{"compound": "ordered Al1.5In0.5O3", "space_group": "R3", "method": "DFT-r2SCAN", "remark": "doubtful: it includes the strain energy of another functional's geometry", "energy of mixing from In2O3 and Al2O3 in the R-3c structure [meV/atom]": 58.90}